Computed values

Task: estimate the PBE0@PBE result for Vac_S× (site 2 of 3) in MoSTe (Cm) (27-atom cell).
Answer: calculated widest gap near the Fermi level 1.408 eV and calculated gap between filled and empty levels 1.408 eV

Q: What does optB86b-vdW+U give for the rutile vanadium dioxide (001) surface (P4₂/mnm) (7.1 Å film)?
A: The largest spin moment on one atom is 1.324 μB.

Q: What does PBEsol give for the (001) surface of In2MoO6 (P42/mnm) (9.6 Å film)?
A: The ionization energy is 4.71 eV.

Q: What does LDA give for the CoFeNi (010) surface (Imm2) (5.2 Å film)?
A: The surface energy is 3.08 J/m2.

Q: What does PBEsol give for the tetragonal silver(II) oxide (001) surface (11.5 Å film)?
A: The electron affinity is 5.64 eV.

Task: estimate the SCAN result for Fe_Mo in 2H-molybdenum ditelluride (P6₃/mmc) (under -2% of biaxial strain in the (0001) plane, 1 in 8).
Answer: net spin moment of the cell 2 μB and largest spin moment on one atom 2.606 μB

Q: What does WC give for the (100) surface of C54 TiGe2 (Fddd) (6.2 Å film)?
A: The work function is 4.05 eV.

Q: What does PET-OMAD-S (machine-learned potential) give for the γ-molybdenum monocarbide (112̄0) surface (4.4 Å film)?
A: The surface energy is 3.64 J/m2.

Q: What does HSE06 give for C₅Ge₂Si₃ (P3m1)?
A: The calculated widest gap near the Fermi level is 2.693 eV and the calculated gap between filled and empty levels is 2.693 eV.

As measured, BaSe (cubic, Fm-3m) has an ionisation energy of 4.7 eV (298 K, photoelectric threshold).
Task: estimate the HSE06@PBE result for the rock-salt barium selenide (110) surface (18.9 Å film).
Answer: ionization energy 4.50 eV

Task: estimate the PBEsol result for TiTaSi4 (Amm2).
Answer: density of states within about 0.4 eV of the Fermi level 0.416 states/eV per atom

Q: What does revPBE give for the Co₃W (111) surface (Pm3̄m) (8.3 Å film)?
A: The density of states within about 0.2 eV of the Fermi level is 1.032 states/eV per atom, the spin polarisation near the Fermi level is -50.53 % and the largest spin moment on one atom is 0.667 μB.

Q: What does PET-MAD-S 1.6 (machine-learned potential) give for Vac_Si× in C₂SiTa (P3m1) (36-atom cell, from the pure elements)?
A: The defect formation energy is 2.55 eV.

Q: What does HSE06 give for the (112̄0) surface of CuCrS₂ (copper chromium disulfide) (R3m) (3.5 Å film)?
A: The largest spin moment on one atom is 3.292 μB.

Task: estimate the LDA result for MoSSe (P6₃mc).
Answer: volume 18.2 Å³/atom

Q: What does rev-vdW-DF2 give for a 2D slab of ClINi (R3m) (2 layers)?
A: The net moment is 0.65 μB/atom.

Task: estimate the LDA result for a neutral O interstitial in Cu2AlGaO4 (P-3m1) (32-atom cell, from the pure elements) (remark: doubtful: it includes the strain energy of another functional's geometry).
Answer: defect formation energy -0.11 eV

Task: estimate the PBE result for the As₂In₃P (100) surface (Imm2) (8.5 Å film) (remark: doubtful: it includes the strain energy of another functional's geometry).
Answer: surface energy 0.47 J/m2

Task: estimate the PBE result for the (001) surface of HfTiO₄ (hafnium titanate) (P2/c) (5.0 Å film) (remark: doubtful: it includes the strain energy of another functional's geometry).
Answer: surface energy 1.01 J/m2

Task: estimate the PBE0@PBE result for the AlGaN₂ (010) surface (Pmc2₁) (5.4 Å film).
Answer: calculated band gap 4.26 eV

Task: estimate the PBE+D3(BJ) result for In_Sn in NbSnTe₄ (P2/m) (1 in 4).
Answer: density of states within about 0.4 eV of the Fermi level 0.527 states/eV per atom

Task: estimate the PBEsol result for the AlIn₂N₅Sc₂ (100) surface (C2/m) (18.3 Å film).
Answer: work function 5.12 eV

Q: What does HSE06@PBE give for a 2D slab of I₈MgPb₃ (P2/m) (1 layer)?
A: The electron affinity is 3.28 eV.

Q: What does PBEsol give for MgO₃Pb (R3c)?
A: The calculated widest gap near the Fermi level is 0.996 eV and the calculated gap between filled and empty levels is 0.996 eV.

Q: What does PBEsol give for the GeSi₅ (100) surface (I4̄m2) (5.8 Å film, hydrogen-capped)?
A: The electron affinity is 3.41 eV.

Task: estimate the PBEsol result for Au_Zn in ZnGeN₂ (zinc germanium nitride) (R3m) (1 in 7).
Answer: net spin moment of the cell 0.978 μB and largest spin moment on one atom 0.229 μB

Q: What does PBEsol give for Pt_Ni× (site 4 of 5) in IrNi₅Pt₂Si₈ (Pm) (32-atom cell, from the pure elements)?
A: The defect formation energy is -0.24 eV.

Task: estimate the GLLB-SC result for a 2D slab of HfSSe (C2/m) (3 layers) (remark: doubtful).
Answer: mean electron mass 0.38 m_e

Task: estimate the PET-OMat-S (machine-learned potential) result for NiPd₃Sn₄Zr₄ (P4̄3m).
Answer: volume 21.2 Å³/atom

Q: What does r2SCAN give for Geᵢ× in Ge₃SiSn₂ (P3m1) (24-atom cell)?
A: The density of states within about 0.4 eV of the Fermi level is 0.174 states/eV per atom.

Task: estimate the PBE result for anti-Th3P4-type Bi₃La₄.
Answer: lattice constant a 9.886 Å

Task: estimate the r²SCAN+rVV10 result for a 2D slab of Sb₄Se₃Te₃ (P2/m) (1 layer).
Answer: cleavage energy 0.31 J/m2